{"compound": "Sr2Ir2O5", "space_group": "P4/mmm", "method": "MACE-MPA-0 (machine-learned potential)", "remark": "without LO-TO splitting", "highest Γ-point phonon frequency [cm^-1]": 757}
{"compound": "ordered W0.375Mo0.625N", "space_group": "#8", "system": "+3% biaxial strain parallel to (001)", "method": "PBE", "density of states N(E) averaged over approximately EF ± 0.4 eV [states/eV per atom]": 0.367, "total energy per atom referenced to zero strain [meV atom⁻¹]": 25.96, "mean in-plane stress σ∥ (positive = tensile) [GPa]": 12.82}